Computed values

- NiRuScZn (F-43m, No. 216), (110) face, 6.4 Å thick: DFT (PBEsol) surface energy per unit area 1.8 J m-2
- Hf3MnZr2 (Cmmm, No. 65), (100) face, 7.3 Å thick: TM (remark: doubtful: it includes the strain energy of another functional's geometry) surface energy per unit area 2.1 J m-2